Simulation summary

H-decorated V_O near the interface between the (100) face of orthorhombic Hf0.5Zr0.5O2 and amorphous SiO2, 1.8 Å beyond interface 1, inside orthorhombic Hf0.5Zr0.5O2 by HSE06 hybrid DFT (remark: one site in one model; the passivant doesn't stay bonded at the defect; its depth differs with its charge; this method missed its lab check) -> isotropic HFCC (91Zr) of the atom with the largest spin population, charge state +2 130.6 MHz